Computed values

## Li$_2$PbNAs (space group No. 123), +1% equibiaxial strain in (001)
WC results
density of states within about 0.2 eV of the Fermi level: 0.596 states/eV per atom

## Ir$_3$Cu$_5$ (space group No. 35), cell parameters taken from Ir$_3$Co$_5$
DFT (PBEsol) results
mean distance to the nearest neighbour: 2.495 Å
mean distance from the Cu site to its 12 nearest neighbours: 2.558 Å

## RbCaBr$_2$I (space group No. 51), +2.4% uniaxial strain parallel to [001]
DFT (PBE) results
electron effective mass: 0.36 electron masses

## ordered W$_{0.5}$Mo$_{0.5}$PI (space group No. 187)
DFT (LDA) results
density of states within about 0.2 eV of the Fermi level: 0.554 states/eV per atom

## KBiTi2O6 (space group I-42m)
r2SCAN+rVV10 results
remark: doubtful
electron effective mass: 1.23 electron masses

## Ge3Si5 (space group P3m1), -3% biaxial strain in the (0001) plane
Tersoff (force field) results
volume: 20.0 Å³ per atom

## AgCrSnS$_4$ (space group No. 10)
DFT (PBEsol) results
magnetic moment: 0.42 μB per atom

## Sr$_3$Hf$_2$O$_7$ (space group No. 139), cell parameters taken from Sr$_3$Ru$_2$O$_7$
DFT (r2SCAN) results
calculated smallest direct gap: 4.548 eV

## Sc$_2$SeTe$_2$, 2D sheet, +1.2% in-plane uniaxial strain perpendicular to the shortest lattice vector
hybrid DFT (HSE06) results
remark: doubtful
ionization energy: 5.71 eV

## Zr3SiO8 (space group P-43m), +2.4% uniaxial strain along [110]
PET-OMat-S+D3(BJ) (machine-learned potential) results
volume: 10.7 Å³ per atom

## KDyS2 (space group R-3m)
DFT (LDA) results
magnetic moment: 1.25 μB per atom

## RbCuScN$_2$ (space group No. 115), +3% uniaxial strain parallel to [100]
DFT (PBE) results
lattice constant c: 6.405 Å
density: 3.811 g/cm³
mean distance to the nearest neighbour: 2.251 Å
shortest distance from N to its first shell of neighbours: 2.030 Å
longest distance from N to its first shell of neighbours: 2.193 Å
mean transverse strain: -1.052 %